DFT results

With DFT (r2SCAN), we obtain for Ti4Cr [I4/m] (remark: without LO-TO splitting) a highest zone-center phonon frequency of 275 cm⁻¹.

With rVV10, we obtain for Hf2TiSeS5 [P1] a volume of 22.3 Å³ per atom.

Calculations on NbZr2C [Cmcm] (+2% biaxial strain in the (010) plane) with DFT (LDA) yield a density of states within about 0.2 eV of the Fermi level of 0.943 states/eV per atom.

With DFT-PBEsol, we obtain for CoAuIn4 [P4/mmm] a formation energy of -0.10 eV per atom.

Calculations on Sc2S2Se [Immm] (-1% uniaxial strain along [001]) with DFT-PBEsol yield an energy relative to the unstrained cell of 0.522 meV/atom and a uniaxial stress, positive in tension of -0.656 GPa.

Calculations on HfNbCN [P-6m2] with revTPSS yield a density of states within about 0.2 eV of the Fermi level of 0.171 states/eV per atom.

Calculations on Ta2Nb4Mo3W3 [I4/mmm] with AM05 yield a formation energy of -0.09 eV per atom.

With PET-OMat-S (machine-learned potential), we obtain for SrRuO3 [Imma] a lowest optical phonon at the zone centre (negative if imaginary) of 53.06 cm⁻¹.

Calculations on Ag3SbO4 [P-43n] (+2% uniaxial strain along [110], other dimensions held) with DFT (r2SCAN) yield a density of states within about 0.4 eV of the Fermi level of 0.343 states/eV per atom, an energy relative to the unstrained cell of 1.378 meV/atom and a uniaxial stress, positive in tension of 1.554 GPa.

Experiment gives Si0.5Ge0.5 (alloy, amorphous) an optical gap of 1.45 eV (film, hydrogenated a-Si,Ge:H, about 50 at.% Ge, glow discharge, Tauc plot). Calculations on zinc-blende Si0.5Ge0.5 (+1.2% uniaxial strain along [001]) with DD-RSH-CAM yield a computed band gap of 0.94 eV.

Calculations on Sr2ZnO3 [Immm] with BEEF-vdW yield a lowest optical phonon at the zone centre (negative if imaginary) of -75.32 cm⁻¹.

With hybrid DFT (HSE06), we obtain for LiRhPdZn [F-43m] a volume of 13.2 Å³ per atom.